First-principles data

ordered LaIn₀.₅Ga₀.₅O₃ (space group P2₁/c) by TM (remark: doubtful: it includes the strain energy of another functional's geometry) -> energy of mixing ΔE_mix (reference states: LaInO₃ and LaGaO₃, both in space group Pnma) 15.77 meV per atom
ordered LaIn₀.₂₅Ga₀.₇₅O₃ (space group P1̄) by B3PW91 (remark: doubtful: it includes the strain energy of another functional's geometry) -> energy of mixing ΔE_mix (reference states: LaInO₃ and LaGaO₃, both in space group Pnma) 15.36 meV per atom